Simulation summary

r2SCAN+rVV10 predicts that a gain peak (mostly the scissor of CH2 bonded to C and Si) in the infrared difference spectrum (after less before, reacting groups only, field normal to the surface, 20 cm-1 line width) of the step Si-H* + Si(nPr)Cl3 → Si-Si(nPr)Cl2* + HCl on Si(100)-(2×1):H with one H bonded to each Si of every dimer (slab model with a cell area of 1.2 nm²) (remark: not checked against measurements; this method's intensities are noisy on Si and Ge, and weak ones by twofold or more; the product may have lower forms) has an increase in infrared intensity per cell (equivalent single line of the same height) of 2.1 km/mol.
r2SCAN+rVV10 predicts that a gain peak (mostly the O-H stretch of weakly hydrogen-bonded OH bonded to Si) in the infrared difference spectrum (after less before, reacting groups only, field normal to the surface, 20 cm-1 line width) of the step O-H* + Si(nPr)Cl3 → O-SiCl3* + C3H8 on low-cristobalite SiO2(101) (single-silanol coverage: 4.9 nm⁻²) (slab model with a cell area of 1.6 nm²) (remark: not checked against measurements; the product may have lower forms) has an increase in infrared intensity per cell (equivalent single line of the same height) of 83 km/mol.